Calculated properties

HSE06 on r2SCAN geometries gives a Ga atom (bonded to 4 O; 3.03 Å from the defect) at an O vacancy (charge +2; the missing O was bonded to 2 Ga and 2 Zn; nearest metals Zn at 2.4 Å, Ga at 2.4 Å, Zn at 2.5 Å, Ga at 3.0 Å and Zn at 3.1 Å) in In-Ga-Zn oxide (amorphous, 1:3:6 metal atomic ratio) (remark: such values missed their lab check; a learned potential made the glass) a quadrupole coupling C_Q of ⁷¹Ga of 21.0 MHz.
r2SCAN with semicore states predicts that a Ga atom (bonded to 5 O at 1.85 to 2.11 Å) in In-Ga-Zn oxide (amorphous, 2:2:1 metal atomic ratio) (no defects, quench #4) (remark: such values missed their lab check; a learned potential made the glass) has a quadrupole coupling C_Q of ⁷¹Ga of -15.4 MHz.
DFT-r2SCAN gives a Ga atom (bonded to 4 O; to 5 O without the defect; 2.44 Å from the defect) at an O vacancy (charge +2; the missing O was bonded to 1 In and 2 Ga; nearest metals Ga at 2.4 Å, Zn at 2.7 Å, Ga at 2.7 Å, In at 2.8 Å and Zn at 2.8 Å) in a-InGaZnO4 (cooling rate 3 K/ps) (remark: such values missed their lab check; a learned potential made the glass; the sign means little, as η is near 1) a quadrupole coupling C_Q of ⁷¹Ga of -14.0 MHz and a field-gradient asymmetry η of 0.94.
LAK on r2SCAN geometries predicts that a Ga atom (bonded to 4 O; 3.79 Å from the defect) at an O vacancy (charge +2; the missing O was bonded to 3 Ga; nearest metals Ga at 2.2 Å, Ga at 2.3 Å, Ga at 2.7 Å, Ga at 3.3 Å and Ga at 3.8 Å) in Ga2O3 in the amorphous state (remark: such values missed their lab check; a learned potential made the glass) has a quadrupole coupling C_Q of ⁷¹Ga of 30.3 MHz.
DFT-r2SCAN predicts that a Ga atom (bonded to 3 O and 1 H; to 4 O without the defect; 1.72 Å from the defect) at an O vacancy holding one H (charge +1; as H on metal; the missing O was bonded to 2 Ga and 1 Zn; nearest metals Ga at 2.0 Å, Ga at 2.0 Å, Zn at 2.9 Å, Ga at 3.2 Å and Ga at 3.3 Å) in In-Ga-Zn oxide (amorphous, 1:3:2 metal atomic ratio) (remark: such values missed their lab check; a learned potential made the glass) has a quadrupole coupling C_Q of ⁷¹Ga of 23.9 MHz and a field-gradient asymmetry η of 0.22.
HSE06 on r2SCAN geometries predicts that a Ga atom (bonded to 4 O at 1.81 to 1.91 Å) in amorphous In-Ga-Zn oxide (In:Ga:Zn = 2:1:1) (defect-free, quenched sample 1) (remark: such values missed their lab check; a learned potential made the glass) has a quadrupole coupling C_Q of ⁷¹Ga of 17.7 MHz.
LAK on r2SCAN geometries predicts that a Ga atom (bonded to 4 O at 1.84 to 1.90 Å) in amorphous Ga-Zn oxide (Ga:Zn = 2:1) (defect-free, quenched sample 1) (remark: such values missed their lab check; a learned potential made the glass) has a quadrupole coupling C_Q of ⁷¹Ga of 16.1 MHz.
HSE06 on r2SCAN geometries gives a Ga atom (bonded to 4 O at 1.79 to 1.94 Å) in In-Ga-Zn oxide (amorphous, 4:2:3 metal atomic ratio) (no defects, quench #5) (remark: such values missed their lab check; a learned potential made the glass) a quadrupole coupling C_Q of ⁷¹Ga of -24.6 MHz.
LAK on r2SCAN geometries predicts that a Ga atom (bonded to 4 O; 3.68 Å from the defect) at an O vacancy holding two H (charge +2; as one H on metal and a hydroxyl; the missing O was bonded to 2 Ga and 1 Zn; nearest metals Ga at 1.8 Å, Ga at 1.9 Å, Zn at 2.3 Å, Zn at 2.7 Å and Zn at 3.6 Å) in amorphous Ga-Zn oxide (Ga:Zn = 1:2) (remark: such values missed their lab check; a learned potential made the glass) has a quadrupole coupling C_Q of ⁷¹Ga of 14.0 MHz.
HSE06 on r2SCAN geometries gives a Ga atom (bonded to 4 O; 3.74 Å from the defect) at an O vacancy (charge 0; the missing O was bonded to 3 Ga; nearest metals Ga at 1.5 Å, Ga at 1.6 Å, Ga at 2.2 Å, Ga at 3.4 Å and Ga at 3.7 Å) in non-crystalline Ga-Zn oxide of metal composition Ga:Zn = 5:1 (remark: such values missed their lab check; a learned potential made the glass; the sign means little, as η is near 1) a quadrupole coupling C_Q of ⁷¹Ga of -24.0 MHz.
LAK on r2SCAN geometries gives a Ga atom (bonded to 5 O; to 6 O without the defect; 2.21 Å from the defect) at an O vacancy holding two H (charge +2; as one H on metal and a hydroxyl; the missing O was bonded to 4 Ga; nearest metals Ga at 1.8 Å, Ga at 2.0 Å, Ga at 2.2 Å, Ga at 2.2 Å and Ga at 3.3 Å) in non-crystalline In-Ga oxide of metal composition In:Ga = 1:2 (remark: such values missed their lab check; a learned potential made the glass) a quadrupole coupling C_Q of ⁷¹Ga of 19.7 MHz.
DFT-r2SCAN gives a Ga atom (bonded to 4 O; 3.06 Å from the defect) (the higher in coupling of 2 such) at interstitial H (charge +1; as a hydroxyl; nearest metals Ga at 2.4 Å, Ga at 2.4 Å, Zn at 2.4 Å, Ga at 2.7 Å and Zn at 2.8 Å) in amorphous In-Ga-Zn oxide (In:Ga:Zn = 1:2:1) (remark: such values missed their lab check; a learned potential made the glass) a quadrupole coupling C_Q of ⁷¹Ga of 22.7 MHz and a field-gradient asymmetry η of 0.36.
DFT-r2SCAN gives a Ga atom (neighbours O at 1.80, 1.83 and 1.86 Å; H at 1.65 Å; nearest metal Ga at 2.89 Å; 1.61 Å from the defect) at an O vacancy holding one H (charge -1; as H on metal; the missing O was bonded to 1 In and 2 Ga; nearest metals Ga at 1.6 Å, Ga at 2.2 Å, In at 2.5 Å, Ga at 2.7 Å and Ga at 3.5 Å) in amorphous In-Ga-Zn oxide (In:Ga:Zn = 2:3:1) (remark: such values missed their lab check; a learned potential made the glass; it may ionize in a larger cell; metals trap two of the electrons, and in HSE06 such forms are almost never as stable as charge +1) a quadrupole coupling C_Q of ⁷¹Ga of 14.3 MHz and a field-gradient asymmetry η of 0.44.
DFT-r2SCAN predicts that a Ga atom (bonded to 4 O; 3.04 Å from the defect) at an O vacancy holding two H (charge 0; as two H on metals; the missing O was bonded to 2 In and 1 Ga; nearest metals Ga at 1.9 Å, In at 2.1 Å, In at 2.2 Å, Ga at 3.6 Å and In at 3.7 Å) in non-crystalline In-Ga oxide of metal composition In:Ga = 1:1 (remark: such values missed their lab check; a learned potential made the glass; the sign means little, as η is near 1) has a quadrupole coupling C_Q of ⁷¹Ga of 17.8 MHz and a field-gradient asymmetry η of 0.99.
DFT-r2SCAN predicts that a Ga atom (bonded to 5 O at 1.86 to 2.13 Å) (the higher in coupling of 2 such) in amorphous In-Ga-Zn oxide (In:Ga:Zn = 4:1:1) (defect-free, quenched sample 4) (remark: such values missed their lab check; a learned potential made the glass; the sign means little, as η is near 1) has a quadrupole coupling C_Q of ⁷¹Ga of 9.1 MHz and a field-gradient asymmetry η of 0.91.
LAK on r2SCAN geometries gives a Ga atom (bonded to 5 O; to 6 O without the defect; 3.66 Å from the defect) at an O vacancy holding one H (charge +1; as H on metal; the missing O was bonded to 1 In and 2 Ga; nearest metals Ga at 2.1 Å, Ga at 2.4 Å, In at 2.7 Å, Zn at 3.2 Å and Zn at 3.2 Å) in amorphous In-Ga-Zn oxide (In:Ga:Zn = 2:1:2) (remark: such values missed their lab check; a learned potential made the glass) a quadrupole coupling C_Q of ⁷¹Ga of -13.3 MHz.